At the r2SCAN+rVV10 level, PaLaTe4 (space group #11) shows a D(EF) with spin-orbit interaction of 0.35 per eV per atom.
According to r2SCAN meta-GGA, MnPt5Bi (space group P4/mmm) has a reflectivity at 450 nm of 64 %, a reflectivity at 550 nm of 66 %, a reflectivity at 633 nm of 65 % and a reflectivity at 650 nm of 65 %.
At the r2SCAN meta-GGA level, UPd3Rb2S6 (space group #69) shows an electron effective mass along a of 0.90 m0, an electron effective mass along c of 1.2 m0 and a me* along b of 33 m0.
According to r2SCAN+SOC, InAuS2 (space group #166) has a VB spin splitting of 0.00 meV, a valence-band spin-splitting strength αv of 0.00 eV Å, a spin-orbit-induced spin splitting in the conduction band of 0.00 meV and a coefficient α of the linear-in-k spin splitting in the conduction band of 0.00 eV Å.
At the r2SCAN+rVV10 level, BiMoS (space group C2/m) shows a reflectivity at 450 nm of 47 %, a reflectivity at 550 nm of 48 %, a reflectivity at 633 nm of 48 % and a reflectivity at 650 nm of 48 %.
According to r2SCAN+rVV10 shifted to the HSE06 gap, molybdenum nitride trichloride (MoNCl3) (space group #2) has a calculated absorption onset relative to the band gap of 0.03 eV, a lowest photon energy with direct absorption coefficient α_dir ≥ 10 μm⁻¹ of 2.81 eV, a 589 nm absorption coefficient due to k-conserving transitions of 0.00 per μm and a limiting efficiency of a 0.5-micrometre-thick solar cell based on the direct absorption spectrum of 8.4 %.
According to r2SCAN meta-GGA, ScPtP (space group P-62m) has an average Sc Bader charge of 1.65 e, an average Pt Bader charge of -0.83 e and an average P Bader charge of -0.82 e.
According to r2SCAN+rVV10, ZnV2Te4 (space group I41/amd) has a Zn 3d partial density of states at the Fermi level per eV per Zn atom of 0.003, a V 3d partial density of states at the Fermi level per eV per V atom of 0.30, a Te 5s partial density of states at the Fermi level per eV per Te atom of 0.002 and a Te 5p partial density of states at the Fermi level per eV per Te atom of 0.11.